First-principles data

formula  case  functional  remark  result
unsupported ultrathin film of rutile-phase TiO<sub>2</sub> (P42/mnm) consisting of 6 cation planes parallel to (110)  bare 2×1 supercell of 38 Å² with 2 Sc substituting for Ti and 1 O vacancy, dopants in cation layer 2 from the surface  PBEsol on r2SCAN+rVV10 geometries  not checked against measurements  solution energy (taking up bixbyite Sc2O3 and giving off rutile TiO2) 0.832 eV per Sc; change in vacuum-level offset upon doping (face nearer the dopants minus far face) -0.41 eV
P-3m1 hexagonal La<sub>2</sub>O<sub>3</sub> (0001) film, free-standing, 6 cation layers  p(2×2), bare surfaces, 1 Sc_La per 53 Å² cell in the top cation layer, hkl on a = 3.9, b = 3.9, c = 6.1 Å  r2SCAN+rVV10  not checked against measurements; includes a lasting rearrangement of the host  solution energy (taking up bixbyite Sc2O3 and giving off hexagonal La2O3) 1.353 eV per Sc; change in vacuum-level offset upon doping (face nearer the dopants minus far face) -1.62 eV